Within rev-vdW-DF2, SiH2Cl adsorbed on the Si-terminated (110) face of Mo3Si after preadsorption of 3.7 PF3 species per nm² (1.35 nm² cell) is found to have a sum of net atomic Bader charges over the adsorbate of -0.20 e, an adsorbate-induced work function change of 0.05 eV and a largest harmonic frequency of the adsorbed species of 2107 cm-1.

Al(CH3CH(CH2)CH3)3Cl adsorbed on Al/Cu-terminated η2-CuAl(001) (axes b < c < a) was studied in rev-vdW-DF2, where its sum of net atomic Bader charges over the adsorbate equals -0.96 e, its ΔΦ_ads at an area of 1.48 nm² per adsorbate equals 0.20 eV and its largest harmonic frequency of the adsorbed species equals 3002 cm-1.

Within rev-vdW-DF2, AlH(CH3)_ad on the Al3Sc(111) facet terminated by both Al and Sc and already bearing Br adatoms at an areal density of 8.6 nm⁻² (1.16 nm² cell) (remark: an adsorbed state may be short-lived) is found to have a sum of net atomic Bader charges over the adsorbate of 0.34 e, an adsorbate-induced work function change of -0.12 eV and a largest harmonic frequency of the adsorbed species of 3043 cm-1.

Within rev-vdW-DF2, Ru(CO)4 adsorbed on H-precovered (13.0 nm⁻²) Al-terminated RuAl(100) (1.07 nm² cell) (remark: the layer rearranges into a higher form than its reference, and a lower one may exist; it may split as it lands) is found to have a sum of net atomic Bader charges over the adsorbate of -2.24 e, an adsorbate-induced work function change of 0.30 eV and a largest harmonic frequency of the adsorbed species of 2048 cm-1.

Within rev-vdW-DF2, Al(CH3)2 on Al-terminated γ-TiAl(110) with 8.8 Cl nm⁻² preadsorbed (1.37 nm² cell) (remark: the surface itself rearranges; the layer rearranges into a lower form than its reference; the search may have missed a lower arrangement of the layer; may include a further rebuilding of the surface; the layer is metastable) is found to have a sum of net atomic Bader charges over the adsorbate of 0.85 e, an adsorbate-induced work function change of -0.10 eV and a largest harmonic frequency of the adsorbed species of 3019 cm-1.

Within rev-vdW-DF2, HCOO adsorbed on Mo(321) precovered with 1.8 acac per nm² (1.67 nm² cell, acac: acetylacetonate) (remark: the layer has a lower arrangement that the search missed) is found to have a sum of net atomic Bader charges over the adsorbate of -1.37 e, an adsorbate-induced work function change of 0.03 eV and a largest harmonic frequency of the adsorbed species of 2978 cm-1.

Within rev-vdW-DF2, Ir(CH2CHCH2)(CO)3 on CO/Ir(211) at a precoverage of 7.7 CO/nm² (1.82 nm² cell) (remark: an adsorbed state may be short-lived; it may split as it lands) is found to have a sum of net atomic Bader charges over the adsorbate of -0.14 e, an adsorbate-induced work function change of -0.19 eV and a largest harmonic frequency of the adsorbed species of 3116 cm-1.

Within rev-vdW-DF2, SiHCl3 adsorbed on Si-terminated tetragonal MoSi2(112) precovered with 3.6 (Cp) per nm² (1.65 nm² cell) (remark: the search may have missed a lower arrangement of the layer) is found to have a sum of net atomic Bader charges over the adsorbate of -0.01 e, an adsorbate-induced work function change of 0.13 eV and a largest harmonic frequency of the adsorbed species of 2227 cm-1.

Co(CO)4 adsorbed on Si-terminated CoSi2(111) precovered with 5.4 I per nm² (1.12 nm² cell) was studied in rev-vdW-DF2, where its sum of net atomic Bader charges over the adsorbate equals -1.03 e, its adsorbate-induced work function change equals 0.20 eV and its largest harmonic frequency of the adsorbed species equals 2024 cm-1.

Within rev-vdW-DF2, Al(CH3)3 adsorbed on Cl-precovered (10.0 nm⁻²) Al-terminated Al3Ti(110) (1.4 nm² cell) (remark: the surface itself rearranges; the layer has a lower arrangement that the search missed; may include a further rebuilding of the surface) is found to have a sum of net atomic Bader charges over the adsorbate of 0.01 e, an adsorbate-induced work function change of 0.27 eV and a largest harmonic frequency of the adsorbed species of 3001 cm-1.

Within rev-vdW-DF2, Ru/Si-terminated CsCl-type RuSi(110) precovered with 13.4 O per nm², with H2O adsorbed (0.97 nm² cell) (remark: the surface itself rearranges; the layer has a lower arrangement that the search missed; may include a further rebuilding of the surface) is found to have a sum of net atomic Bader charges over the adsorbate of 0.03 e, an adsorbate-induced work function change of -0.94 eV and a largest harmonic frequency of the adsorbed species of 3598 cm-1.

Within rev-vdW-DF2, atomic I adsorbed on Ru(0001) precovered with 1.3 dmbd per nm² (1.59 nm² cell, dmbd: 2,3-dimethylbutadiene) is found to have a sum of net atomic Bader charges over the adsorbate of -0.20 e, an adsorbate-induced work function change of -0.10 eV and a largest harmonic frequency of the adsorbed species of 126 cm-1.

Within rev-vdW-DF2, SiH2I2 adsorbed on the Ni/Si-terminated (111) surface of NiSi precovered with Ni at 7.8 nm⁻² (1.16 nm² cell) (remark: the surface itself rearranges; an adsorbate has partly split; an adsorbed state may be short-lived; it may split as it lands) is found to have a sum of net atomic Bader charges over the adsorbate of -0.11 e, an adsorbate-induced work function change of -0.10 eV and a largest harmonic frequency of the adsorbed species of 2142 cm-1.

Within r2SCAN+rVV10, MgCp2 adsorbed on bare TiN(100) (coverage 0.86 per nm², intact) (remark: partly dissociated, with a bond stretched by over 18%) is found to have an adsorbate charge state from Bader charge analysis (net charge, electron gain negative) of 0.08 e and a work function shift upon adsorption of 0.24 eV.

Al(CH2CHCH2)(CH3) adsorbed on the (10-11) facet of Ni2Al3 with Al as the terminating layer was studied in rev-vdW-DF2, where its sum of net atomic Bader charges over the adsorbate equals -1.75 e, its ΔΦ_ads at an area of 1.21 nm² per adsorbate equals 0.07 eV and its largest harmonic frequency of the adsorbed species equals 3007 cm-1.

Within r2SCAN+rVV10, SiH2I2 on a Ge(100)-(2×1) slab whose dimers each hold one OH and one H, with all OH on the same side of the row (coverage 0.78 per nm², intact) (remark: at best metastable, as a reacted form is lower in r2SCAN+rVV10) is found to have an adsorbate charge state from Bader charge analysis (net charge, electron gain negative) of 0.06 e and a change in vacuum level on adsorption of 0.73 eV.